Calculated properties

## Al3Sc [Pm-3m], randomly placed interstitial B atoms, 5.8 per 100 lattice sites
GGA-PBEsol results
Fermi-level DOS per atom: 0.36 states/(eV atom)

## NiAl [Pm-3m], randomly placed F atoms on Ni sites, 2.8 per 100 lattice sites, or 6% of the Ni sites
r²SCAN on PBEsol geometries results
remark: many defects may have changed form on relaxing
Fermi-level DOS per atom: 0.37 states/(eV atom)

## Cu [Fm-3m], randomly placed Sb atoms on Cu sites, 2.9 per 100 lattice sites
GGA-PBEsol results
Fermi-level DOS per atom: 0.30 states/(eV atom)

## amorphous phase of Ta48Si12C40, rapidly cooled from the liquid state
LDA on PBEsol geometries results
remark: some light atoms bonded to each other; a learned potential made the glass
g(EF): 0.35 states/(eV atom)

## Ru [P63/mmc], randomly placed Ni atoms on Ru sites, 3.1 per 100 lattice sites
LDA on PBEsol geometries results
Fermi-level DOS per atom: 0.88 states/(eV atom)

## Ta [Im-3m], random substitution of tantalum by nickel, defect-to-lattice-site ratio 12.0:100
GGA-PBEsol results
Fermi-level DOS per atom: 1.0 states/(eV atom)

## W [Im-3m], randomly placed Mo atoms on W sites, 25.0 per 100 lattice sites
LDA on PBEsol geometries results
Fermi-level DOS per atom: 0.48 states/(eV atom)

## Al3 Ti1 [I4/mmm], freestanding 3.21-nm-thick (001)-oriented thin film, tI8 D0₂₂ lattice, 15 layers thick, both surfaces Al-terminated
r²SCAN results
Fermi-level DOS per atom: 0.354 states/(eV atom)

## amorphous phase of Ti36Al24N40, rapidly cooled from the liquid state
LDA on PBEsol geometries results
remark: a learned potential made the glass
g(EF): 0.44 states/(eV atom)

## HfSi2 [Cmcm], free-standing 0.92 nm diameter [001] nanowire, 15 atoms per repeat, as Hf5Si10
RPBE on rescaled r²SCAN geometries results
remark: partly reconstructed from the ideal cut
Fermi-level DOS per atom: 0.491 states/(eV atom)

## Al2 Cu1 [I4/mcm], freestanding 1.1-nm-thick (100)-oriented thin film, 11 atomic planes, both surfaces truncated at the Al plane 1.09 Å above the next Al plane, ordered array of 3.5 O adatoms per nm² on the upper surface
PBEsol on rescaled r²SCAN geometries results
remark: partly reconstructed from the ideal cut
DOS(EF) normalised by the number of atoms in the conductor: 0.288 states/(eV atom)

## Si1 Ta2 [I4/mcm], freestanding 0.41-nm-thick (100)-oriented thin film, 4-layer slab, Si-terminated on both sides
r²SCAN results
Fermi-level DOS per atom: 0.880 states/(eV atom)